| Compound | Space group | Method | Result | measured |
|---|---|---|---|---|
| trirutile Al2TeO6 | - | DFT-r2SCAN | calculated density 5.32 g/cc; energy above the lowest-energy combination of other phases -128 meV atom⁻¹; cohesive energy (E_coh) 5.32 eV/atom | - |
| PrRh4Ga | P6/mmm | DFT-PBEsol | calculated density 10.20 g/cc; energy above the lowest-energy combination of other phases 36 meV atom⁻¹; density of states at the Fermi energy 0.72 per eV per atom | - |
| V2NiBe2Si | Cmcm | DFT-r2SCAN | calculated density 5.36 g/cc; energy above the lowest-energy combination of other phases 20 meV atom⁻¹; cohesive energy (E_coh) 4.86 eV/atom; density of states at the Fermi energy 0.46 per eV per atom | - |
| Sb2O3 | R-3c | DFT-r2SCAN | calculated density 4.33 g/cc; energy above the lowest-energy combination of other phases 98 meV atom⁻¹; cohesive energy (E_coh) 4.03 eV/atom | Sb2O3 (phase not stated): density 5.76 g/cm³, cohesive energy 4.14 eV per atom (heats of formation) |
| Ta8Ge | R-3 | DFT-r2SCAN | calculated density 15.80 g/cc; cohesive energy (E_coh) 7.54 eV/atom; density of states at the Fermi energy 1.043 per eV per atom | - |
| spinel Sn2GeN4 | - | DFT-r2SCAN | calculated density 7.23 g/cc; energy above the lowest-energy combination of other phases 171 meV atom⁻¹; cohesive energy (E_coh) 4.11 eV/atom | - |
| cubic Sc3AlO | No. 221 | DFT-r2SCAN | calculated density 3.54 g/cc; energy above the lowest-energy combination of other phases -39 meV atom⁻¹; cohesive energy (E_coh) 5.27 eV/atom; density of states at the Fermi energy 0.64 per eV per atom | - |
| orthorhombic magnesium orthotitanate | No. 65 | DFT-r2SCAN | calculated density 3.57 g/cc; cohesive energy (E_coh) 5.87 eV/atom | Mg2TiO4 (cubic, Fd-3m): density 3520 kg/m³ |
| Ni2SiO4 | Fd-3m | DFT-r2SCAN | calculated density 5.35 g/cc; energy above the lowest-energy combination of other phases 3 meV atom⁻¹; cohesive energy (E_coh) 5.56 eV/atom | density 5.346 g/cm³ (spinel, from X-ray cell) |
| monoclinic Mo2Be3B2 | No. 12 | DFT-r2SCAN | calculated density 6.11 g/cc; energy above the lowest-energy combination of other phases 8 meV atom⁻¹; cohesive energy (E_coh) 5.36 eV/atom; density of states at the Fermi energy 0.25 per eV per atom | - |
| trigonal NaLiSi4N6 | No. 144 | DFT-r2SCAN | calculated density 3.10 g/cc; energy above the lowest-energy combination of other phases 28 meV atom⁻¹; cohesive energy (E_coh) 5.41 eV/atom | - |
| trigonal Ta2V4O9 | No. 165 | DFT-r2SCAN | calculated density 7.17 g/cc; energy above the lowest-energy combination of other phases 6 meV atom⁻¹; cohesive energy (E_coh) 6.71 eV/atom | - |